Computed values

Calculations on In2GaN2As (No. 156) (+1.5% [1-100]/[11-20] shear strain) with r2SCAN yield a density of states within about 0.2 eV of the Fermi level of 0.079 states/eV per atom, an energy relative to the unstrained cell of 0.572 meV/atom and a shear stress of 0.750 GPa.
With WC, we obtain for NbMoN (P4/nmm) (+2% biaxial strain in the (001) plane, other dimensions held) a density of states within about 0.2 eV of the Fermi level of 0.338 states/eV per atom.
With HSE06, we obtain for WMo4 (No. 12) a density of states within about 0.2 eV of the Fermi level of 0.419 states/eV per atom.
Calculations on V3Mo2 (No. 166) (uniaxially strained by -2.25% along [0001], zero transverse strain) with WC yield a density of states within about 0.2 eV of the Fermi level of 0.881 states/eV per atom.
With BLYP, we obtain for V7Al (No. 65) a density of states within about 0.2 eV of the Fermi level of 1.206 states/eV per atom.
With HSE06, we obtain for Cu2SnGaP4 (No. 82) a density of states within about 0.2 eV of the Fermi level of 0.385 states/eV per atom.
With r2SCAN+SOC, we obtain for TiNb2Si2C5 (R3m) (on the lattice of HfNb2Si2C5) a density of states within about 0.2 eV of the Fermi level of 0.376 states/eV per atom.
With PBEsol, we obtain for LiPdP (No. 216) (at the lattice parameters of CuPdP) a density of states within about 0.2 eV of the Fermi level of 0.501 states/eV per atom, a mean Fermi velocity of 7.395 10⁵ m/s, a Drude plasma energy (mean over directions) of 7.337 eV and a resistivity times mean free path, ρλ (mean over directions) of 7.146 10⁻¹⁶ Ω m².
Calculations on In2NAs (R3m) with r2SCAN yield a density of states within about 0.2 eV of the Fermi level of 0.160 states/eV per atom, a mean Fermi velocity of 3.676 10⁵ m/s, a Drude plasma energy (mean over directions) of 1.902 eV, a Drude plasma energy (in the basal plane) of 2.098 eV, a Drude plasma energy (along c) of 1.432 eV and a resistivity times mean free path, ρλ (mean over directions) of 59.52 10⁻¹⁶ Ω m².
Calculations on MgGaP (P4/nmm) with r2SCAN yield a density of states within about 0.2 eV of the Fermi level of 0.358 states/eV per atom.
With PBEsol, we obtain for CaCuP (No. 194) (remark: doubtful: the average over energy may be far from the value at the Fermi level itself, and can even change the other way) a density of states within about 0.2 eV of the Fermi level of 0.157 states/eV per atom.
With LDA, we obtain for La2Ir2Ni (No. 71) (+4.5% (001) biaxial strain, out-of-plane dimension fixed) a density of states within about 0.2 eV of the Fermi level of 0.570 states/eV per atom.
Calculations on Ti6O (No. 162) (uniaxially strained by +3.6% along [0001], zero transverse strain) with PBEsol yield a density of states within about 0.2 eV of the Fermi level of 0.835 states/eV per atom, an energy relative to the unstrained cell of 15.79 meV/atom and a uniaxial stress, positive in tension of 8.982 GPa.
With TM, we obtain for Ti2GaN (R-3m) (at 10 GPa) a density of states within about 0.2 eV of the Fermi level of 0.365 states/eV per atom and a mean Fermi velocity of 3.795 10⁵ m/s.
With LAK, we obtain for SrMo2Si2C (No. 123) a density of states within about 0.2 eV of the Fermi level of 0.391 states/eV per atom.
Calculations on Ta2Pb (I4/mmm) (-3.6% biaxial strain in the (110) plane) with PBEsol yield a density of states within about 0.2 eV of the Fermi level of 0.400 states/eV per atom, a mean Fermi velocity of 5.120 10⁵ m/s, an energy relative to the unstrained cell of 57.69 meV/atom and a mean in-plane stress, positive in tension of -14.61 GPa.
With PBEsol, we obtain for La2TaNb3Ir4 (No. 21) a density of states within about 0.2 eV of the Fermi level of 0.649 states/eV per atom.
With PBEsol, we obtain for Mg2LiNi (No. 123) (at the lattice parameters of Mg2PdNi) a density of states within about 0.2 eV of the Fermi level of 0.457 states/eV per atom, a largest spin moment on one atom of 0.000 μB, a Drude plasma energy (mean over directions) of 6.151 eV, a Drude plasma energy (in the basal plane) of 6.379 eV, a Drude plasma energy (along c) of 5.669 eV and a resistivity times mean free path, ρλ (mean over directions) of 9.239 10⁻¹⁶ Ω m².
With r2SCAN, we obtain for Na2Cu2HfTe4 (C2/m) a density of states within about 0.2 eV of the Fermi level of 0.090 states/eV per atom.
Calculations on rock-salt TiN (Fm-3m) (+2.4% biaxial strain in the (111) plane) with LAK yield a density of states within about 0.2 eV of the Fermi level of 0.448 states/eV per atom, a mean Fermi velocity of 6.697 10⁵ m/s, an energy relative to the unstrained cell of 20.67 meV/atom and a mean in-plane stress, positive in tension of 12.93 GPa.
With r2SCAN, we obtain for Sc3MnIn2 (P4/mmm) a density of states within about 0.2 eV of the Fermi level of 0.691 states/eV per atom, a spin polarisation near the Fermi level of -46.15 % and a largest spin moment on one atom of 3.900 μB.
Calculations on TaIn (P213) with LDA yield a density of states within about 0.2 eV of the Fermi level of 0.890 states/eV per atom.
With N12-SX, we obtain for TiZr3 (No. 221) a density of states within about 0.2 eV of the Fermi level of 1.034 states/eV per atom and a mean Fermi velocity of 5.242 10⁵ m/s.
With r2SCAN, we obtain for ZrSnSe3Te (No. 156) a density of states within about 0.2 eV of the Fermi level of 0.171 states/eV per atom.